Q: What does AMSET without the carriers' screening of phonons (r2SCAN's bands fitted to HSE06's, with spin-orbit coupling) give for CdHfN2 (cadmium hafnium nitride) in R-3m (temperature: 600, bands: hse06, carriers: holes, doping: 19)?
A: The hole mobility at 600 K (AMSET) is 18 cm² V⁻¹ s⁻¹, the AMSET-calculated p-type mobility at 600 K along the axis with the second-highest mobility is 18 cm² V⁻¹ s⁻¹, the POP share of the total hole scattering rate at 600 K (pure crystal) is 93 %, the intrinsic hole–polar-phonon scattering rate at 600 K is 153.6 per ps, the μ_h (p = 10¹⁹ cm⁻³, 600 K, AMSET) is 17 cm² V⁻¹ s⁻¹ and the electrical conductivity σ computed with AMSET for 10¹⁹ cm⁻³ hole doping at 600 K is 27 S/cm.

Task: estimate the AMSET without the carriers' screening of phonons (r2SCAN's bands fitted to HSE06's, with spin-orbit coupling) result for ScInS2 (scandium indium sulfide) in R-3m (temperature: 600, bands: hse06, carriers: holes, doping: 19).
Answer: hole mobility at 600 K (AMSET) 21 cm² V⁻¹ s⁻¹, AMSET-calculated p-type mobility at 600 K along the axis with the second-highest mobility 10 cm² V⁻¹ s⁻¹, POP share of the total hole scattering rate at 600 K (pure crystal) 96 %, intrinsic hole–polar-phonon scattering rate at 600 K 258.8 per ps, μ_h (p = 10¹⁹ cm⁻³, 600 K, AMSET) 20 cm² V⁻¹ s⁻¹ and electrical conductivity σ computed with AMSET for 10¹⁹ cm⁻³ hole doping at 600 K 33 S/cm

Task: estimate the AMSET without the carriers' screening of phonons (r2SCAN's bands fitted to HSE06's, with spin-orbit coupling) result for MgCd2ZnSb4 (magnesium cadmium zinc antimonide) in Pc (temperature: 600, bands: hse06, carriers: holes, doping: 19).
Answer: hole mobility at 600 K (AMSET) 88 cm² V⁻¹ s⁻¹, AMSET-calculated p-type mobility at 600 K along the axis with the second-highest mobility 53 cm² V⁻¹ s⁻¹, POP share of the total hole scattering rate at 600 K (pure crystal) 97 %, intrinsic hole–polar-phonon scattering rate at 600 K 52.2 per ps, μ_h (p = 10¹⁹ cm⁻³, 600 K, AMSET) 79 cm² V⁻¹ s⁻¹ and electrical conductivity σ computed with AMSET for 10¹⁹ cm⁻³ hole doping at 600 K 126 S/cm

Task: estimate the AMSET without the carriers' screening of phonons (r2SCAN's bands fitted to HSE06's, with spin-orbit coupling) result for CsSnSb (cesium tin antimonide) in P3m1 (temperature: 600, bands: hse06, carriers: holes, doping: 19).
Answer: hole mobility at 600 K (AMSET) 136 cm² V⁻¹ s⁻¹, AMSET-calculated p-type mobility at 600 K along the axis with the second-highest mobility 94 cm² V⁻¹ s⁻¹, POP share of the total hole scattering rate at 600 K (pure crystal) 93 %, intrinsic hole–polar-phonon scattering rate at 600 K 53.6 per ps, μ_h (p = 10¹⁹ cm⁻³, 600 K, AMSET) 97 cm² V⁻¹ s⁻¹ and electrical conductivity σ computed with AMSET for 10¹⁹ cm⁻³ hole doping at 600 K 157 S/cm

Q: What does AMSET without the carriers' screening of phonons (r2SCAN's bands fitted to HSE06's, with spin-orbit coupling) give for CeOBr2 in P63/mmc?
A: The hole mobility at 600 K (AMSET) is 4 cm² V⁻¹ s⁻¹, the maximum p-type power factor at 600 K from AMSET is 4.0 μW/(cm K²), the Seebeck coefficient calculated with AMSET at 600 K and a hole concentration of 10¹⁹ cm⁻³ is 432 uV/K, the maximum p-type thermoelectric figure of merit at 600 K (assumed κ_L) is 0.21, the AMSET-calculated p-type mobility at 600 K along the axis with the second-highest mobility is 4 cm² V⁻¹ s⁻¹ and the intrinsic hole–polar-phonon scattering rate at 600 K is 291.5 per ps.

Q: What does AMSET without the carriers' screening of phonons (r2SCAN's bands fitted to HSE06's, with spin-orbit coupling) give for Ag1 As1 Cu1 P3 in P21/c (temperature: 600, bands: hse06, carriers: holes, doping: 19)?
A: The hole mobility at 600 K (AMSET) is 280 cm² V⁻¹ s⁻¹, the AMSET-calculated p-type mobility at 600 K along the axis with the second-highest mobility is 309 cm² V⁻¹ s⁻¹, the POP share of the total hole scattering rate at 600 K (pure crystal) is 80 %, the intrinsic hole–polar-phonon scattering rate at 600 K is 10.7 per ps, the μ_h (p = 10¹⁹ cm⁻³, 600 K, AMSET) is 156 cm² V⁻¹ s⁻¹ and the electrical conductivity σ computed with AMSET for 10¹⁹ cm⁻³ hole doping at 600 K is 249 S/cm.

Task: estimate the AMSET without the carriers' screening of phonons (r2SCAN's bands fitted to HSE06's, with spin-orbit coupling) result for Cu2 S1 Si1 Te3 Zn1 in Cm.
Answer: hole mobility at 600 K (AMSET) 73 cm² V⁻¹ s⁻¹, maximum p-type power factor at 600 K from AMSET 22.7 μW/(cm K²), Seebeck coefficient calculated with AMSET at 600 K and a hole concentration of 10¹⁹ cm⁻³ 329 uV/K, maximum p-type thermoelectric figure of merit at 600 K (assumed κ_L) 0.60, AMSET-calculated p-type mobility at 600 K along the axis with the second-highest mobility 43 cm² V⁻¹ s⁻¹ and intrinsic hole–polar-phonon scattering rate at 600 K 47.3 per ps

Task: estimate the AMSET without the carriers' screening of phonons (r2SCAN's bands fitted to HSE06's, with spin-orbit coupling) result for LiZr2RhIrCuSn2 in R3m.
Answer: hole mobility at 600 K (AMSET) 14 cm² V⁻¹ s⁻¹, maximum p-type power factor at 600 K from AMSET 39.5 μW/(cm K²), Seebeck coefficient calculated with AMSET at 600 K and a hole concentration of 10¹⁹ cm⁻³ 525 uV/K, maximum p-type thermoelectric figure of merit at 600 K (assumed κ_L) 1.23, AMSET-calculated p-type mobility at 600 K along the axis with the second-highest mobility 17 cm² V⁻¹ s⁻¹ and intrinsic hole–polar-phonon scattering rate at 600 K 94.8 per ps

Task: estimate the AMSET (r2SCAN's bands fitted to HSE06's, with spin-orbit coupling) result for Cd1 Cu2 S4 Si1 in I-42m (temperature: 600, bands: hse06, carriers: holes, doping: 21).
Answer: hole mobility at 600 K (AMSET) 7 cm² V⁻¹ s⁻¹, AMSET-calculated p-type mobility at 600 K along the axis with the second-highest mobility 7 cm² V⁻¹ s⁻¹, POP share of the total hole scattering rate at 600 K (pure crystal) 96 %, intrinsic hole–polar-phonon scattering rate at 600 K 185.1 per ps, AMSET hole mobility at p = 10²¹ cm⁻³ and 600 K 17 cm² V⁻¹ s⁻¹ and AMSET conductivity σ at 600 K for p = 10²¹ cm⁻³ 2699 S/cm

Task: estimate the AMSET without the carriers' screening of phonons (r2SCAN's bands fitted to HSE06's, with spin-orbit coupling) result for CsSnAs (cesium tin arsenide) in P63mc (temperature: 600, bands: hse06, carriers: holes, doping: 19).
Answer: hole mobility at 600 K (AMSET) 51 cm² V⁻¹ s⁻¹, AMSET-calculated p-type mobility at 600 K along the axis with the second-highest mobility 24 cm² V⁻¹ s⁻¹, POP share of the total hole scattering rate at 600 K (pure crystal) 95 %, intrinsic hole–polar-phonon scattering rate at 600 K 88.6 per ps, μ_h (p = 10¹⁹ cm⁻³, 600 K, AMSET) 41 cm² V⁻¹ s⁻¹ and electrical conductivity σ computed with AMSET for 10¹⁹ cm⁻³ hole doping at 600 K 66 S/cm

Task: estimate the AMSET without the carriers' screening of phonons (r2SCAN's bands fitted to HSE06's, with spin-orbit coupling) result for Ga4 Rb4 Sb12 Sn1 Zn6 in I-43m (temperature: 600, bands: hse06, carriers: holes, doping: 19).
Answer: hole mobility at 600 K (AMSET) 36 cm² V⁻¹ s⁻¹, AMSET-calculated p-type mobility at 600 K along the axis with the second-highest mobility 36 cm² V⁻¹ s⁻¹, POP share of the total hole scattering rate at 600 K (pure crystal) 86 %, intrinsic hole–polar-phonon scattering rate at 600 K 43.9 per ps, μ_h (p = 10¹⁹ cm⁻³, 600 K, AMSET) 29 cm² V⁻¹ s⁻¹ and electrical conductivity σ computed with AMSET for 10¹⁹ cm⁻³ hole doping at 600 K 46 S/cm

Q: What does AMSET without the carriers' screening of phonons (r2SCAN's bands fitted to HSE06's, with spin-orbit coupling) give for I-Cu2WSe4 (temperature: 600, bands: hse06, carriers: holes, doping: 19)?
A: The hole mobility at 600 K (AMSET) is 61 cm² V⁻¹ s⁻¹, the AMSET-calculated p-type mobility at 600 K along the axis with the second-highest mobility is 88 cm² V⁻¹ s⁻¹, the POP share of the total hole scattering rate at 600 K (pure crystal) is 88 %, the intrinsic hole–polar-phonon scattering rate at 600 K is 26.6 per ps, the μ_h (p = 10¹⁹ cm⁻³, 600 K, AMSET) is 30 cm² V⁻¹ s⁻¹ and the electrical conductivity σ computed with AMSET for 10¹⁹ cm⁻³ hole doping at 600 K is 48 S/cm.